First-principles data

Formula  Space group  Case  Theory  Remark  Result  experiment
triclinic Sr$_2$La$_8$Si$_5$CO$_{26}$  P1, #1  (10$\bar{1}$) surface plane  r²SCAN  -  surface energy γ 1.19 J/m2  -
orthorhombic CsAgCO$_3$  Ibca, #73  -  HSE06  -  theoretical smallest direct band-gap energy E$_g$,dir 3.98 eV; theoretical band gap including spin-orbit coupling 3.97 eV  -
tetragonal MgCdZn$_2$Se$_4$  I$\bar{4}$2m, #121  -  HSE06  -  E$_{form}$ -0.97 eV per atom  -
zinc-blende cadmium monosulfide  F$\bar{4}$3m, #216  -  G₀W₀@r2SCAN  -  theoretical G0W0 band gap 2.34 eV  band gap = 2.4 eV (sphalerite)
HfRhGe2  Pbam  dilute Sb solute  r²SCAN  -  solution enthalpy ΔH$_{sol}$ of antimony 0.55 eV; solution energy of Sb at the solubility limit 0.92 eV; volume change per Sb solute atom 6.7 Å³; change in heat of solution ΔH$_{sol}$ on going from the elemental reference to saturation 0.37 eV  -
rhombohedral Hf$_5$CN$_4$  R$\bar{3}$m, #166  -  r²SCAN  -  E$_{form}$ -1.78 eV per atom  -
Pt2Si2Sb  P63/mmc  neutral Pt vacancy, Pt-rich  r²SCAN  -  formation enthalpy 1.92 eV  -
monoclinic NdCuAg  C2/m, #12  -  r²SCAN  -  E$_{form}$ -0.24 eV per atom  -
tetragonal MgHgTe$_2$  I$\bar{4}$2d, #122  -  r²SCAN  -  theoretical density 5.75 g/cm³; energy above the convex hull of competing phases 14 meV/atom; E$_{coh}$ 2.29 eV per atom  -
orthorhombic Si$_2$Te  Cmcm, #63  -  vdW-DF-cx  -  magnetization M 0.00 μ_B/atom  -
Mg7Sc16VO32  P-43m  -  r2SCAN0  the magnetic order is undecided  site magnetic moment (max.) 2.24 μB; μ$_{0M}$ 0.05 T  -
tetragonal iron trigallide  P4$_2$/mnm, #136  -  r2SCAN+rVV10  -  elongation ratio of the Wulff shape 1; flatness of the minimum-surface-energy crystal shape 1.04; weighted surface energy of the Wulff shape 1.71 J/m2; energy of formation for a particle 5 nanometres in size 0.099 eV per atom; sphericity of the Wulff shape 0.94  -
triclinic BaCaNdBiO$_6$  P$\bar{1}$, #2  -  HSE06  4f levels left out  theoretical bandgap 3.48 eV  -
Magnéli phase V$_9$O$_{17}$  -  -  r2SCAN+U  -  relative volume change on filling with lithium 2.1 %; average lithium insertion voltage 2.05 V; energy above competing phases after full Li insertion 33 meV/atom; number of Li atoms inserted per formula unit 1; average binding energy per Li atom in the voids 2.05 eV  -
tetragonal Cu$_2$AlBS$_4$  I$\bar{4}$, #82  -  HSE06  -  atomic volume 16.4 Å^3/atom  -
Y4GeS3  R-3m  -  r²SCAN  -  theoretical density 4.86 g/cm³; energy above the convex hull of competing phases 61 meV/atom; E$_{coh}$ 5.63 eV per atom; DOS at the Fermi level 0.26 per eV per atom  -
monoclinic Sc$_2$TiO$_5$  C2/m, #12  -  r2SCAN+rVV10  -  magnetization M 0.00 μ_B/atom  -
olivine-type dicalcium germanate  -  ion: H, by: interstitial, directions: 1  a search for hops corrected in HSE06 (with a learned potential, which alone relaxed some or all structures)  -  E$_m$ (H_i, lowest-barrier path, HSE06) 0.389 eV  -
monoclinic lithium ruthenate  C2/m, #12  (10$\bar{1}$) surface plane  RPBE  -  non-dissociative H$_2$ adsorption energy with the RPBE functional -0.09 eV  -
rhombohedral InGeTe$_2$  R$\bar{3}$m, #166  -  r2SCAN+rVV10  -  shear elastic modulus 23 GPa; Young's modulus (Y) 60 GPa  -
rhombohedral CdSn$_2$As$_2$  R$\bar{3}$m, #166  (01$\bar{1}$8) surface plane  r2SCAN+rVV10  -  surface energy γ 0.62 J/m2  -
monoclinic La$_2$Pd$_2$Al  C2/c, #15  (201) surface plane  r²SCAN  -  work function Φ 2.86 eV  -
LiCuIn4  I422  (301) surface  r²SCAN  -  work function Φ 3.59 eV  -
monoclinic BiInS$_2$  P2$_1$/m, #11  -  r2SCAN+rVV10  -  bulk modulus 48 GPa  -